First-principles data

Calculations on a sheet of CdI2 (space group R3m) (1 layer) with PBE+D3(BJ) yield a mean distance to the nearest neighbour of 3.006 Å, a height between the outermost atoms of 3.483 Å and a lattice constant a of 4.243 Å.

With r2SCAN+rVV10, we obtain for Ge substituting for Al (next to 3 Al and 11 Li) in Li5Al4 (space group C2/m) (1 in 32) a density of states within about 0.4 eV of the Fermi level of 0.141 states/eV per atom.